Computed values

Zn at the Σ5 (310)[001] symmetric tilt grain boundary in bcc Mo, substituting for Mo, 1.27 solute atoms per nm² by r2SCAN → closest Zn-Mo approach 2.57 Å, Q_Bader of solute Zn -0.26 e, dilation normal to the GB plane relative to the clean GB -0.01 Å